{"compound": "reaction HI* → H* + I* on Ru(0001) precovered with 2.5 acac per nm²", "system": "1.59 nm² cell, acac: acetylacetonate", "method": "r²SCAN+rVV10//rev-vdW-DF2", "remark": "the same calculation in rev-vdW-DF2 missed its lab check on clean surfaces' barriers; an adsorbed state may be short-lived; only a state on top of the layer, and a chemisorbed one may have been missed; the layer rearranges into a higher form than its reference, and a lower one may exist; a lower path, on which other bonds change too, may exist; the saddle is mainly another motion than the bond's breaking", "activation energy (E_a) relative to the adsorbed reactant state [eV]": 0.37}
{"compound": "amorphous In-Ga oxide (In:Ga = 3:1)", "system": "O atom (of those within 4 Å) whose 1s level changes most at an O vacancy holding one H (charge +1)", "method": "LAK on r²SCAN geometries", "remark": "such values missed their lab check; a learned potential made the glass; some sites aren't minima in HSE06; some sites include a lasting rearrangement of the glass", "mean abs(C_Q) of ¹⁷O bonded to 3 In and 1 Ga (5 sites) [MHz]": 2.04, "size of the quadrupole coupling C_Q of ¹⁷O, mean over the 7 sites where it's bonded to 4 In [MHz]": 2.10}
{"compound": "RhF6 adsorbed on Si-terminated MnP-type RhSi(011) (axes b < a < c) precovered with 12.6 H per nm²", "system": "1.58 nm² cell", "method": "r²SCAN+rVV10//rev-vdW-DF2", "remark": "the same calculation in rev-vdW-DF2 missed its lab check on clean surfaces; it may split as it lands", "E_ads (negative if bound) [eV]": -5.84, "coverage-induced change in adsorption energy from the clean surface (positive if weaker) [eV]": 1.03}
{"compound": "amorphous SiO2 of ordinary density, built by bond switching", "system": "one Xe atom, at one cell's bottleneck, in a ring of 7 Si and 7 O atoms, centred 2.21 Å from the nearest atom of the undisturbed glass, closest contact Xe to O 2.74 Å, at the transition state", "method": "r²SCAN+rVV10", "remark": "the glass is a bond-switching model", "net charge on the Xe atom by Bader partitioning [e]": 0.06, "displacement of the most displaced atom of the amorphous host [Å]": 0.63, "glass-network distortion energy ΔE_dist [eV]": 0.95}
{"compound": "bare α-Al2O3(0001)", "system": "C atom (bonded to O and Co; C-O 1.17 Å, C-Co 1.74 Å; one of 2 alike) of intact adsorbed dicobalt hexacarbonyl tert-butylacetylene, coverage 0.73 per nm²", "method": "r²SCAN ΔSCF on r²SCAN+rVV10 geometries", "remark": "its lab check passed, but had no case like this; a bond of the surface opens; less sure, as electrons probably drifted into a level that the hole pulls down", "C 1s binding energy (referenced to the vacuum level of the adsorbate-free surface, calibrated to one measured line) [eV]": 293.18}
{"compound": "Zn2SnO4", "space_group": "P4122", "system": "Pt on Sn's site", "method": "DD-RSH-CAM", "remark": "the carriers may be the host's own; a charge may not be stable", "highest thermodynamically stable charge state [e]": 2}
{"compound": "beta-Si₃N₄", "system": "B(Si)-C(N), N site in a shell of 3 Si, mean radius 1.73 Å, charge states 0 and -1 with net moments of 0 μB and 1 μB respectively", "method": "DD-r²SCAN", "remark": "such values missed their lab check", "photon energy of vertical emission on electron capture at charge 0, if radiative [eV]": 1.48, "vertical optical transition energy for electron ionization at q = -1 [eV]": 5.83, "vertical optical emission energy, defect to valence band, charge -1 before capture [eV]": 1.12, "vertical photoionization energy for hole emission from charge state 0 [eV]": 5.47}
{"compound": "non-crystalline In-Ga oxide of metal composition In:Ga = 1:2", "system": "O atom (bonded to 1 In and 2 Ga; 3.28 Å from the defect) at an O vacancy holding one H (charge -1; as H on metal; the missing O was bonded to 1 In and 2 Ga; nearest metals Ga at 1.7 Å, Ga at 1.9 Å, In at 2.2 Å, In at 3.2 Å and Ga at 3.5 Å)", "method": "LAK on r²SCAN geometries", "remark": "such values missed their lab check; a learned potential made the glass; the structure isn't a minimum in HSE06; metals trap two of the electrons, and in HSE06 such forms are almost never as stable as charge +1; the sign means little, as η is near 1", "¹⁷O QCC (C_Q) [MHz]": 3.79}
{"compound": "clean m-HfO₂(001)", "system": "surface Hf atom (bonded to 4 O, and to F of the adsorbate; 0.6 Å below the adsorbate-free surface's top heavy atom) beside reacted MoF6 (split into F4Mo (on Hf and O) and 2 × F (on Hf)), adsorbed at an areal density of 0.95/nm²", "method": "HSE06 ΔSCF on r²SCAN+rVV10 geometries", "remark": "its lab check passed, but had no case like this; the surface is metastable, as it has a lower form; other products may be lower; less sure for a transition metal in a compound", "ΔBE(Hf 4f7/2) vs. the substrate peak [eV]": 0.12}
{"compound": "Ta₂N", "space_group": "P-3m1", "system": "freestanding [10-10]-oriented nanowire, 0.62 nm in diameter,, modeled as a periodic Ta₈N₄ cell of 12 atoms", "method": "RPBE on rescaled r²SCAN geometries", "max. site magnetic moment [μB]": 0.14, "algebraically smallest magnetic moment on any atom (largest moment defined as positive) [μB]": 0.00, "signed sum of atomic magnetic moments in the 12-atom cell [μB]": 0.92}
{"compound": "GaAs", "system": "point defect Cr(Ga), charge 0, spin 3/2, about C3v symmetry, nucleus: As with 4 Ga at 2.45 Å, 6.14 Å from the atom with the most spin, mean of 3 alike", "method": "HSE", "remark": "the isotropic part lacks core polarization; in a test radical the isotropic part was over 25% off the all-electron value", "⁷⁵As principal hyperfine coupling constant of smallest magnitude [MHz]": 6.66, "intermediate-magnitude principal value of the ⁷⁵As hyperfine tensor [MHz]": 7.12, "largest-magnitude principal value of the ⁷⁵As hyperfine tensor [MHz]": 7.70}
{"compound": "gas-phase reaction Rh(Me-amd)(CO)₂ + NH₂ → Rh(CH₃NC(CH₃)NCH₂)(CO)₂ + NH₃", "system": "Me-amd: N,N'-dimethylacetamidinate", "method": "r²SCAN-D4//ωB97X-D3(BJ)", "remark": "the same calculation in ωB97M-V missed its lab check on transition metals' reaction enthalpies", "298 K reaction enthalpy [kJ mol⁻¹]": -91.1}
{"compound": "interstitial Zn near the interface of amorphous HfO2 on amorphous In3GaZn2O8", "system": "0.2 Å into the amorphous HfO2 from interface 2, bonded to 4 O at charge +2", "method": "HSE", "remark": "one site in one model; shallow levels aren't counted", "stable charge q between the valence and conduction band edges of a-In₃GaZn₂O₈ [e]": 2}
{"compound": "amorphous Ga-Zn oxide (Ga:Zn = 2:1)", "system": "O atom (neighbours Ga at 1.89 Å (which has 4 O), Ga at 1.90 Å (4 O), Ga at 2.00 Å (5 O)), defect-free, quenched sample 7, 1 eV broadening, energy scale calibrated to ZnO's measured peak", "method": "r²SCAN with half a core hole", "remark": "such values missed their lab check; a learned potential made the glass", "oxygen K-edge XAS onset (0.25 Mb cross-section threshold) [eV]": 532.81, "intensity-weighted mean energy of the O K-edge absorption (528–548 eV) [eV]": 538.99, "O K-edge NEXAFS peak position (1st of 3) [eV]": 534.3, "O K-edge absorption peak energy (2nd of 3 peaks) [eV]": 537.5, "position of the 3rd of 3 oxygen K-edge X-ray absorption peaks [eV]": 540.2}
{"compound": "the reaction NiCp(NO)* → Ni(cyclo[CCHCHCHCH])(NO)* + H* on Ni-terminated δ-Ni2Si(100) (axes b < a < c) precovered with 4.8 I per nm²", "system": "1.05 nm² cell", "method": "harmonic transition-state theory on optB88-vdW//rev-vdW-DF2", "remark": "the same calculation in rev-vdW-DF2 missed its lab check on clean surfaces' barriers; may be too fast, as any rise to the separated fragments isn't counted", "log10 of the forward rate constant in s⁻¹ at 200 °C": 0.4, "log10 of the forward rate constant in s⁻¹ at 300 °C": 2.6, "log10 of the forward rate constant in s⁻¹ at 400 °C": 4.2, "log10 of the unblocked reaction probability per gas-surface encounter at 300 °C (no blocking by the layer)": -2.2}
{"compound": "gas-phase ion-pair formation e⁻ + MnCp(CO)(NH3) → Mn(CO)(NH3)⁺ + Cp⁻ + e⁻", "method": "PBE0-D3(BJ)//ωB97X-D3(BJ)", "remark": "not checked against measurements; a ground state's spin is unsure", "thermochemical onset at 0 K [eV]": 6.83}
{"compound": "bare Cu₂O (111) substrate", "system": "B atom (in B2H6; bonded to 3 H, and to O of the surface) of reacted B2H6 (rearranged), adsorbed at an areal density of 0.81/nm²", "method": "r²SCAN ΔSCF on r²SCAN+rVV10 geometries", "remark": "not checked against measurements; another termination may be more stable; the surface is metastable, as it has a lower form; includes a rearrangement of the slab; other products may be lower; less sure, as electrons probably drifted into a level that the hole pulls down", "B 1s core-level shift with respect to B bound to 4 H and another B in gaseous B₂H₆ [eV]": -1.73, "relaxation contribution to the B 1s chemical shift, referenced to boron bonded to 4 H and one B in the free B₂H₆ molecule [eV]": -2.20}
{"compound": "gaseous CoF4", "system": "name: cobalt tetrafluoride", "method": "binary-encounter-Bethe (BEB) theory on G0W0 levels//ωB97X-D3(BJ)", "remark": "not checked against measurements", "maximum total electron-impact ionization cross section [Å²]": 7.87, "E(σ_max) for electron-impact ionization [eV]": 124}
{"compound": "ordered Hf₀.₅Zr₀.₅O₂", "space_group": "Pc", "system": "La(Zr)-Hᵢ, polar orthorhombic phase, Hf and Zr in alternate (001) planes, charge +1, spin 1/2, about C1 symmetry, nucleus: Hf with 7 O at 2.02 to 2.34 Å, 2.08 Å from the atom with the most spin", "method": "DD-PBE0 on HSE06 geometries", "remark": "a lower, rearranged state exists; the isotropic part lacks core polarization", "A_iso(¹⁷⁷Hf) [MHz]": -23.0, "axial part (A∥ − A_iso)/2 of the ¹⁷⁷Hf hyperfine tensor [MHz]": -0.95}
{"compound": "non-crystalline In-Ga oxide of metal composition In:Ga = 1:5", "system": "O atom (bonded to 3 Ga at 1.83 to 1.95 Å) (the 2nd highest in coupling of 3 such), quenched, defect-free, sample ID 7", "method": "r²SCAN with semicore states", "remark": "such values missed their lab check; a learned potential made the glass", "¹⁷O QCC (C_Q) [MHz]": 5.64}
{"compound": "gaseous Ti(C12H23P)2Cl4 (C12H23P has SMILES C1CCC(PC2CCCCC2)CC1)", "system": "derived from the crystal (space group P21/c, 2 formula units per primitive cell)", "method": "rev-vdW-DF2", "harmonic wavenumber of the lowest-frequency vibrational mode [cm⁻¹]": 17}
{"compound": "Si", "system": "S(Si)-Sb(Si), charge 0, spin 1/2, about C3v symmetry, nucleus: S with 3 Si at 2.31 Å, part of the defect, 2.31 Å from the atom with the most spin", "method": "r²SCAN on HSE06 geometries", "remark": "the cell is far too small for this state; the isotropic part lacks core polarization", "isotropic hyperfine parameter a for ³³S [MHz]": 130, "³³S axial hyperfine coupling constant b (where A∥ = a + 2b) [MHz]": 2.82}
{"compound": "a-In–Ga–Zn–O with cation ratio In:Ga:Zn = 2:1:3", "system": "In atom (bonded to 6 O at 2.05 to 2.22 Å), quenched, defect-free, sample ID 7", "method": "r²SCAN with semicore states", "remark": "such values missed their lab check, which had only other elements; a learned potential made the glass", "¹¹⁵In NQCC (C_Q) [MHz]": -161}
{"compound": "bare MgO(100)", "system": "Ru atom (in a molecule with no bond to the surface; bonded to 10 C) of intact adsorbed Ru(EtCp)2, coverage 0.71 per nm²", "method": "HSE06 ΔSCF on r²SCAN+rVV10 geometries", "remark": "not checked against measurements; less sure for a transition metal in a compound", "core-level Ru 3d5/2 binding-energy shift (relative to Ru bonded to 10 C in gaseous Ru(EtCp)2) [eV]": -0.64}